First-principles data

1. Ga2AlB2As5 (R3m, #160), R3m order with 30% unlike pairs: DFT (PBEsol) relative energy taking the R3m atomic ordering with 40% unlike-species pairs as zero 2.086 meV atom⁻¹
2. ordered GeSe0.5Te0.5 (Pm, #6): HSE06 hybrid DFT (remark: doubtful: it includes the strain energy of another functional's geometry) relative energy taking the R3m atomic ordering with 40% unlike-species pairs as zero 7.696 meV atom⁻¹
3. ZrTeFI (R3m, #160), R3m order with 55% unlike pairs: rVV10 relative energy taking the R3m atomic ordering with 40% unlike-species pairs as zero 9.959 meV atom⁻¹
4. MgCd2ZnTe4 (R3m, #160), R3m order with 10% unlike pairs: DFT (PBEsol) relative energy taking the R3m atomic ordering with 40% unlike-species pairs as zero 0.772 meV atom⁻¹
5. MgHg2ZnTe4 (R3m, #160), R3m order with 20% unlike pairs: PET-MAD-S 1.6+D3(BJ) (machine-learned potential) relative energy taking the R3m atomic ordering with 40% unlike-species pairs as zero 2.477 meV atom⁻¹
6. sodium bismuth disulfide (Cm, #8): mBEEF (remark: doubtful: it includes the strain energy of another functional's geometry) relative energy taking the R3m atomic ordering with 40% unlike-species pairs as zero 70.86 meV atom⁻¹